Within HSE06, Al2 Au2 Dy1 [P4/nmm, no. 129] is found to have a net magnetization of 1.03 μB per atom.